Simulation summary

Formula & Case & Method & Remark & Transition-state energy relative to that on the clean surface, both referenced to the gas phase [eV] \\
\hline
reaction Ru(acac)2(CO)2* → Ru(CH3C(O)CHC(CH2)O)(acac)(CO)2* + H* on Ru(0001) precovered with 12.6 Si per nm² & 1.59 nm² cell, acac: acetylacetonate & RPBE//rev-vdW-DF2 & the layer has a lower arrangement that the search missed; the barrier may be far too high, as the path may not begin at the reactant's lowest pose; the surface itself rearranges; the layer rearranges into a lower form than its reference; the search may have missed a lower arrangement of the layer; only an estimate, as no saddle converged; it binds differently on the clean surface & 1.62 \\